tetragonal AgHg2InS4 (I-42m) by HSE06 → calculated energy band gap 0.88 eV
monoclinic Ca2(O2)F2 (C2/m) by r2SCAN → G 45.3 GPa, modulus of elasticity 117 GPa, lateral contraction ratio ν 0.29, mass density 3.23 g cm⁻³, B 90.5 GPa, universal elastic anisotropy index 0.21
triclinic Sr2Bi4Ti5O18 (P1) by HSE06 → calculated direct gap E_g^dir 3.94 eV, calculated band gap with SOC 3.56 eV, calculated SOC-corrected minimum direct gap 3.58 eV
rhombohedral PrH2Cl (R-3m) by r²SCAN+rVV10 shifted to the HSE06 gap → RI at 589 nm (polarization ⊥ c) 2.41, refractive index for 589 nm light polarised parallel to the c-axis 2.11
monoclinic Rb2NpI4Br2 (C2/m) by r²SCAN+rVV10 → enthalpy of formation -1.58 eV atom⁻¹
CuPt-ordered InGaSb2 (R3m) by r²SCAN+rVV10 → bulk modulus B_0 50 GPa
SrCaAu2P2 (P-3m1) by r2SCAN → optical absorption per unit volume of a small spherical particle in water between 400 and 700 nm 11 μm²/μm³, optical absorption per unit volume of a small spherical particle in water between 700 and 1350 nm 2.7 μm²/μm³
hexagonal Eu3WO6(BO3) (P63) by HSE06 → calculated energy band gap 3.24 eV